Simulation summary

Compound & Symmetry & System & Theory & Remark & Result \\
\hline
dithorium oxide phosphate (Th$_2$O(PO$_4$)$_2$) & Cmce & (100)-oriented surface, outermost layer 2 O, subsurface Th$_2$O$_5$P$_2$ & r2SCAN & - & surface energy 0.56 J m-2 \\
(110)-oriented Ga$_2$In$_6$PtO$_8$ surface & Fm-3m & outermost layer a half-occupied layer of In, subsurface 2 O & r2SCAN & - & filled surface-state position with respect to the VB maximum 0.32 eV; isotropic part of the surface stress tensor (positive for tension) -0.1 N/m \\
IrCrTe & Amm2 & - & r²SCAN+rVV10 & - & computed monolayer band gap 0.00 eV \\
GaN & - & Al migration by the vacancy mechanism, wurtzite, on Ga's site, paired with a vacancy of Ga, charge -3 & RPA+ on HSE06's orbitals & this method missed its lab check & migration energy within the (0 0 1) plane 2.18 eV \\
La$_{0.875}$Y$_{0.125}$VO$_3$ & P2$_1$/c & random alloy & HSE06 & - & computed VBM–CBM gap 2.66 eV \\
In3SeCl7 & P3m1 & - & r²SCAN+rVV10 & - & layer strain upon isolation from the bulk 0.2 %; basal spacing of the crystal 6.01 Å; shortest interatomic distance between layers 3.59 Å \\
Ni$_{0.625}$Ge$_{0.375}$O & Fm-3m & random alloy & r²SCAN+U & The cell didn't keep the structure that is given, since its atoms moved up to 1.1 Å from their sites and it was strained by 5%, so its values are those of a distorted form & average magnitude of the local Ni spin moment (atomic spheres) 1.64 μB \\
Ir2S3 & Pbcn & Pm on Ir's site, in the growth that favours it most & r²SCAN with HSE06 band edges & - & defect formation energy ΔH$_D$,q (q = +2, E$_F$ = E$_V$) 3.38 eV; defect formation energy ΔH$_D$,q (q = +1, E$_F$ = E$_V$) 3.12 eV; defect formation energy ΔH$_D$,q (q = 0, E$_F$ = E$_V$) 3.05 eV \\